First-principles data

| formula | space group | system | measured | functional | remark | electron affinity [eV] |
|---|---|---|---|---|---|---|
| trigonal InGaSe2 | P3m1 | two-dimensional (2D) nanosheet, 1L | - | r2SCAN+D3(BJ) | doubtful | 4.3 |
| (001)-oriented rock salt PbTe surface | - | film thickness 9.8 Å | PbTe (cubic, Fm-3m): electron affinity = 4.6 eV (298 K) | HSE06@PBE | - | 3.6 |
| (010)-oriented orthorhombic SrSnS3 surface | Pnma | film thickness 3.9 Å | - | DFT (PBEsol) | - | 3.9 |
| (110)-oriented CsCl-type TlI surface | Pm-3m | film thickness 8.9 Å | TlI (Cmcm): electron affinity = 3 eV | r2SCAN meta-GGA | - | 3.6 |